Simulation summary

amorphous multicomponent oxide with In, Ga and Zn cations in a mole ratio of 1:1:4, O atom (bonded to 4 Zn; 3.24 Å from the defect) at an O vacancy (charge 0; the missing O was bonded to 4 Zn; nearest metals Zn at 1.6 Å, Zn at 1.7 Å, Zn at 1.8 Å, Zn at 1.8 Å and Ga at 3.5 Å)
functional: LAK on r2SCAN geometries
remark: such values missed their lab check; a learned potential made the glass
¹⁷O QCC (C_Q): 2.13 MHz